First-principles data

At the DFT-r2SCAN level, GaInNa2S4 in I-42m (remark: without LO-TO splitting) shows a highest-frequency Γ mode without LO–TO splitting of 343 cm⁻¹.
At the MS0 level, AsGa3PSb in Imm2 shows a directionally averaged hole effective mass (harmonic mean) of 0.107 mₑ.
According to PET-OMAD-S (machine-learned potential), Ga2InP2Sb in Imm2 has a heat of formation of -0.20 eV/atom.
Experimentally, ZrB2 (P6/mmm) has a formation enthalpy of -322.6 kJ/mol (C32, 298 K). According to MS2, AlB2-type zirconium boride (remark: doubtful: it includes the strain energy of another functional's geometry) has a heat of formation of -1.04 eV/atom.
According to DFT-PBEsol, HfTi3Cu2 in P4mm has a resistivity–mean free path product in the basal plane of 15.18 10⁻¹⁶ Ω m², a ρλ product along [001] of 24.05 10⁻¹⁶ Ω m², a Poisson's ratio (Voigt–Reuss–Hill average) of 0.308, a longitudinal sound velocity vl (polycrystalline) of 5.184 km s⁻¹, a speed of sound (shear waves, polycrystal) of 2.729 km s⁻¹ and a θD from elastic constants of 363.4 K.
According to DFT-HSE06, FSSc in Pnma has a calculated min. direct gap of 3.273 eV.
At the DFT-HSE06 level, Cd3Te4Zn in Amm2 shows a largest Te–ligand distance in the first coordination shell of 2.853 Å.
At the MACE-MPA-0 (machine-learned potential) level, B4Ga3P7 in I-4m2 (external pressure of 3 GPa) shows a lowest Γ-point phonon frequency excluding acoustic modes (imaginary reported as negative) of 71.40 cm⁻¹.